Calculated properties

* UPt4B (P6/mmm), +0.5% biaxial strain in the (11-20) plane: HSE (remark: doubtful: the cells may be in different spin or electronic states, so their differences needn't come from the stated change) density of states within about 0.4 eV of the Fermi level 0.328 states/eV per atom, spin polarisation near the Fermi level 15.60 %, largest spin moment on one atom 2.095 μB, energy relative to the unstrained cell -5.771 meV/atom
* Ti₂NbVO₈ (Pmmm): LDA density of states within about 0.4 eV of the Fermi level 0.459 states/eV per atom, spin polarisation near the Fermi level 50.04 %, largest spin moment on one atom 1.130 μB
* Fe2S3N (C2/m), C2/m order with 0% unlike pairs: r2SCAN+rVV10 density of states within about 0.4 eV of the Fermi level 0.250 states/eV per atom, spin polarisation near the Fermi level -66.92 %, largest spin moment on one atom 1.642 μB, energy relative to the Pm order 35.67 meV/atom
* CoNi₅S₈ (F4̄3m), +2.4% [110] uniaxial strain: GGA-PBEsol density of states within about 0.4 eV of the Fermi level 0.582 states/eV per atom, energy relative to the unstrained cell 3.450 meV/atom, uniaxial stress, positive in tension 3.243 GPa
* NbW₂MoS₈ (P3m1), -1.2% [11̄00] uniaxial strain: r2SCAN+rVV10 density of states within about 0.4 eV of the Fermi level 0.194 states/eV per atom, energy relative to the unstrained cell 1.757 meV/atom, uniaxial stress, positive in tension -2.556 GPa
* Zn₂V₃MnO₈ (R3̄m), biaxially strained by +0.75% in the (0001) plane: GGA-PBEsol density of states within about 0.4 eV of the Fermi level 0.615 states/eV per atom, spin polarisation near the Fermi level 70.46 %, largest spin moment on one atom 3.800 μB, energy relative to the unstrained cell 0.958 meV/atom, mean in-plane stress, positive in tension 1.926 GPa
* Co₂PtPd (P4/mmm), ferromagnetic order: r2SCAN-L density of states within about 0.4 eV of the Fermi level 1.029 states/eV per atom, spin polarisation near the Fermi level -67.93 %, largest spin moment on one atom 1.940 μB
* PtNi₄ (I4/mmm), ferromagnetic order: PBEsol+SOC density of states within about 0.4 eV of the Fermi level 1.571 states/eV per atom, largest spin moment on one atom 0.652 μB, largest orbital moment on one atom, in size 0.060 μB
* ZrTaGaC (P3m1): HSE density of states within about 0.4 eV of the Fermi level 0.254 states/eV per atom
* MgZr₂Pt₉ (P4/mmm): r2SCAN+D3(BJ)+SOC density of states within about 0.4 eV of the Fermi level 0.518 states/eV per atom
* V₂Mo₂SeTe₇ (P3m1): LDA+SOC density of states within about 0.4 eV of the Fermi level 0.473 states/eV per atom, largest spin moment on one atom 0.723 μB, largest orbital moment on one atom, in size 0.017 μB
* Co3P (I-4), on the lattice of Mn3P: r²SCAN density of states within about 0.4 eV of the Fermi level 0.756 states/eV per atom, spin polarisation near the Fermi level -50.12 %, largest spin moment on one atom 1.975 μB
* Co₁₅AgSn₄ (P4/mmm): HSE density of states within about 0.4 eV of the Fermi level 0.244 states/eV per atom, spin polarisation near the Fermi level -1.95 %, largest spin moment on one atom 2.052 μB
* Co₅Al₇ (Amm2), [100]–[010] shear strain: +3%: GGA-PBEsol density of states within about 0.4 eV of the Fermi level 0.821 states/eV per atom, spin polarisation near the Fermi level -10.46 %, largest spin moment on one atom 0.295 μB, energy relative to the unstrained cell 3.806 meV/atom, shear stress 3.250 GPa
* AgCo₅Al₆ (Cmmm): BEEF-vdW density of states within about 0.4 eV of the Fermi level 0.467 states/eV per atom, spin polarisation near the Fermi level 18.84 %, largest spin moment on one atom 0.616 μB
* CuGeP₂ (Pmm2): GGA-PBEsol density of states within about 0.4 eV of the Fermi level 0.319 states/eV per atom, energy relative to the I-42d order -17.51 meV/atom
* VPdPt (Fddd): r²SCAN density of states within about 0.4 eV of the Fermi level 0.737 states/eV per atom, energy relative to the Pmmm order -9.558 meV/atom
* ZrNbW₄Cr₂N₄ (I4mm), under uniaxial strain of +2.4% in the [001] direction, other dimensions fixed: r²SCAN density of states within about 0.4 eV of the Fermi level 0.362 states/eV per atom, uniaxial stress, positive in tension 10.89 GPa
* Pt₇Ni₄ (P1̄), +2% (010) biaxial strain, out-of-plane dimension fixed: GGA-PBEsol density of states within about 0.4 eV of the Fermi level 1.515 states/eV per atom, spin polarisation near the Fermi level -36.89 %, largest spin moment on one atom 0.789 μB, mean in-plane stress, positive in tension 10.13 GPa
* UPt₂In (I4/mmm): r²SCAN density of states within about 0.4 eV of the Fermi level 0.900 states/eV per atom, largest spin moment on one atom 2.196 μB
* Y3ScPt4Ag4 (Cm), +3.6% uniaxial strain along [100], other dimensions held: GGA-PBEsol density of states within about 0.4 eV of the Fermi level 0.484 states/eV per atom, energy relative to the unstrained cell 13.22 meV/atom, uniaxial stress, positive in tension 5.774 GPa
* UNi₂Ge₂ (I4/mmm): GGA-PBEsol density of states within about 0.4 eV of the Fermi level 1.665 states/eV per atom, largest spin moment on one atom 1.789 μB
* RhNiCu₂Al₄ (Amm2): HSE density of states within about 0.4 eV of the Fermi level 0.235 states/eV per atom
* ordered InAs₀.₃₇₅Sb₀.₆₂₅ (C222), under uniaxial strain of -2.4% in the [100] direction, other dimensions fixed: GGA-PBEsol density of states within about 0.4 eV of the Fermi level 0.419 states/eV per atom, uniaxial stress, positive in tension -2.261 GPa
* AgSb₂F₁₂ (P1̄), +1.6% (001) biaxial strain, out-of-plane dimension fixed: LDA (remark: doubtful: the average over energy may be far from the value at the Fermi level itself, and can even change the other way) density of states within about 0.4 eV of the Fermi level 0.251 states/eV per atom
* C₂₄H₁₂Cl₄N₄O₂S₈ (P1̄), under an applied pressure of 3 GPa: LDA density of states within about 0.4 eV of the Fermi level 0.069 states/eV per atom
* Hf4Ni4BiSb3 (P21/m): r2SCAN+D3(BJ) density of states within about 0.4 eV of the Fermi level 0.555 states/eV per atom, energy relative to the Fmm2 order -0.497 meV/atom
* La₄Pd₃Rh (P1̄), biaxially strained by -2% in the (001) plane: HSE density of states within about 0.4 eV of the Fermi level 0.574 states/eV per atom, energy relative to the unstrained cell 6.025 meV/atom, mean in-plane stress, positive in tension -1.928 GPa
* FeGe6Se3Te4 (R3m): rev-vdW-DF2 density of states within about 0.4 eV of the Fermi level 0.359 states/eV per atom, spin polarisation near the Fermi level -44.02 %, largest spin moment on one atom 3.066 μB
* Mn₂Co₅Si (Pbam): vdW-DF2 (remark: doubtful: the cells may differ in a second way, such as a distortion that only some of them made, so their differences needn't come from the stated change) density of states within about 0.4 eV of the Fermi level 1.081 states/eV per atom
* LaPdSb₂ (P4/nmm): GGA-PBEsol density of states within about 0.4 eV of the Fermi level 0.604 states/eV per atom
* Ag2CdSnSe2Te2 (Aem2): GGA-PBEsol density of states within about 0.4 eV of the Fermi level 0.292 states/eV per atom, energy relative to the Fmm2 order 49.27 meV/atom